DFT results

aluminum nitride, Ni_Al, charge -2, spin 1/2, about Cs symmetry, nucleus: Al with 4 N at 1.83 to 1.91 Å, 3.1 Å from the atom with the most spin, mean of 2 alike
functional: r2SCAN on HSE06 geometries
²⁷Al CQ: -5.17 MHz
site spin magnetisation (Voronoi-cell integration): 0.003 electrons

α-aluminum oxide, Mn_Al, charge +1, spin 3/2, about C3 symmetry, nucleus: Al with 6 O at 1.83 to 2.02 Å, 2.66 Å from the atom with the most spin
functional: r2SCAN on HSE06 geometries
²⁷Al CQ: 4.47 MHz
site spin magnetisation (Voronoi-cell integration): 0.002 electrons